Simulation summary

When acac loss from adsorbed SiH3OC(CH3)(CHC(CH3)(O)), giving acac* + SiH3*, on Ni/Si-terminated NiSi(111) (acac: acetylacetonate) is calculated with harmonic transition-state theory on RPBE//rev-vdW-DF2 (remark: a lower, chelated state may have been missed), the 200 °C forward rate constant, log10(k/s⁻¹) is 8.0, the 300 °C forward rate constant, log10(k/s⁻¹) is 8.7 and the 400 °C forward rate constant, log10(k/s⁻¹) is 9.2. When the surface step Mo(CH2CHCH2)* + H* → Mo* + CH3CHCH2* on the Mo(111) surface is calculated with harmonic transition-state theory on rev-vdW-DF2 (remark: this method missed its lab check on barriers; the saddle is only one stage's, and another may be higher; DFT didn't follow the whole path; the saddle is mainly another motion than the bond's breaking), the log10(kf/s⁻¹) at 200 °C, per site at unit coverages is -0.6, the log10(kf/s⁻¹) at 300 °C, per site at unit coverages is 2.0, the log10(kf/s⁻¹) at 400 °C, per site at unit coverages is 3.8 and the base-10 logarithm of the per-site reverse rate constant in s⁻¹ at 300 °C and unit coverages is 7.6. We ran harmonic transition-state theory on r2SCAN+rVV10//rev-vdW-DF2 on the reaction Ir(EtCp)* → Ir(cyclo[C(CHCH3)CHCHCHCH])* + H* on Si-terminated IrSi(011) (axes b < a < c) (remark: the same calculation in rev-vdW-DF2 missed its lab check on barriers; the barrier may be too low, as DFT didn't follow the whole path) and found that its 200 °C forward rate constant, log10(k/s⁻¹) is 3.2, its 300 °C forward rate constant, log10(k/s⁻¹) is 4.9, its 400 °C forward rate constant, log10(k/s⁻¹) is 6.1 and its base-10 logarithm of the per-site reverse rate constant in s⁻¹ at 300 °C and unit coverages is 1.9. When the reaction Co(EtCp)* → Co* + (EtCp)* on Al/Co-terminated CoAl(110) is calculated with harmonic transition-state theory on RPBE//rev-vdW-DF2 (remark: may include the slab's own magnetism; DFT didn't follow the whole path), the 200 °C forward rate constant, log10(k/s⁻¹) is -5.9, the 300 °C forward rate constant, log10(k/s⁻¹) is -2.7 and the 400 °C forward rate constant, log10(k/s⁻¹) is -0.5. When Ru–CH2 bond cleavage in adsorbed Ru(CH2), giving Ru* + CH2*, on Ru(0001) is calculated with harmonic transition-state theory on rev-vdW-DF2 (remark: this method missed its lab check on barriers), the 200 °C forward rate constant, log10(k/s⁻¹) is 11.4, the 300 °C forward rate constant, log10(k/s⁻¹) is 11.7, the 400 °C forward rate constant, log10(k/s⁻¹) is 11.8 and the base-10 logarithm of the per-site reverse rate constant in s⁻¹ at 300 °C and unit coverages is 9.5. When the surface reaction CH3C_ads → CH2C_ads + H_ads on RhAl(110), Al/Rh termination is calculated with harmonic transition-state theory on rev-vdW-DF2 (remark: this method missed its lab check on barriers), the 200 °C forward rate constant, log10(k/s⁻¹) is 6.2, the 300 °C forward rate constant, log10(k/s⁻¹) is 7.1, the 400 °C forward rate constant, log10(k/s⁻¹) is 7.8 and the base-10 logarithm of the per-site reverse rate constant in s⁻¹ at 300 °C and unit coverages is 6.9. When H abstraction from adsorbed AlH3(N(CH3)3), giving AlH2(N(CH3)3)* + H*, on Al-terminated Al3Ti(110) is calculated with harmonic transition-state theory on r2SCAN+rVV10//rev-vdW-DF2 (remark: the same calculation in rev-vdW-DF2 missed its lab check on barriers), the 200 °C forward rate constant, log10(k/s⁻¹) is 13.0, the 300 °C forward rate constant, log10(k/s⁻¹) is 13.0, the 400 °C forward rate constant, log10(k/s⁻¹) is 13.1, the base-10 logarithm of the per-site reverse rate constant in s⁻¹ at 300 °C and unit coverages is 11.2 and the log10 γ at 300 °C, γ = reaction probability per gas-surface collision is 0.0. When the reaction CCCC* → 2 C2* on Al-terminated Al3Ta(110) is calculated with harmonic transition-state theory on rev-vdW-DF2 (remark: this method missed its lab check on barriers), the 200 °C forward rate constant, log10(k/s⁻¹) is 6.0, the 300 °C forward rate constant, log10(k/s⁻¹) is 7.3 and the 400 °C forward rate constant, log10(k/s⁻¹) is 8.3. When the reaction Ni(Cp)* → Ni(cyclo[CCHCHCHCH])* + H* on Al/Ni-terminated NiAl(110) is calculated with harmonic transition-state theory on rev-vdW-DF2 (remark: this method missed its lab check on barriers), the 200 °C forward rate constant, log10(k/s⁻¹) is -6.2, the 300 °C forward rate constant, log10(k/s⁻¹) is -2.9, the 400 °C forward rate constant, log10(k/s⁻¹) is -0.6 and the base-10 logarithm of the per-site reverse rate constant in s⁻¹ at 300 °C and unit coverages is 5.7. When hydrogen transfer from adsorbed NH2NH to the N-terminated ε-TaN(10-11) surface to form adsorbed NHNH is calculated with harmonic transition-state theory on rev-vdW-DF2 (remark: this method missed its lab check on barriers), the 200 °C forward rate constant, log10(k/s⁻¹) is 9.1, the 300 °C forward rate constant, log10(k/s⁻¹) is 9.8, the 400 °C forward rate constant, log10(k/s⁻¹) is 10.2 and the base-10 logarithm of the per-site reverse rate constant in s⁻¹ at 300 °C and unit coverages is -5.3. When the dissociation of adsorbed CH3CH2CH3 into adsorbed CH3CH2CH2 and H on Rh(211) is calculated with harmonic transition-state theory on optB88-vdW//rev-vdW-DF2 (remark: the same calculation in rev-vdW-DF2 missed its lab check on barriers), the 200 °C forward rate constant, log10(k/s⁻¹) is 8.7, the 300 °C forward rate constant, log10(k/s⁻¹) is 9.4, the 400 °C forward rate constant, log10(k/s⁻¹) is 9.9, the base-10 logarithm of the per-site reverse rate constant in s⁻¹ at 300 °C and unit coverages is 6.8 and the log10 γ at 300 °C, γ = reaction probability per gas-surface collision is -1.6. We ran harmonic transition-state theory on r2SCAN+rVV10//rev-vdW-DF2 on MoO2(HCl)N* → MoO2N* + HCl* on the Mo/N-terminated β-Mo2N(001) surface (remark: the same calculation in rev-vdW-DF2 missed its lab check on barriers; only an estimate, as no saddle converged; further bonds break past the saddle) and found that its 200 °C forward rate constant, log10(k/s⁻¹) is 11.9, its 300 °C forward rate constant, log10(k/s⁻¹) is 12.0, its 400 °C forward rate constant, log10(k/s⁻¹) is 12.0 and its base-10 logarithm of the per-site reverse rate constant in s⁻¹ at 300 °C and unit coverages is 10.7.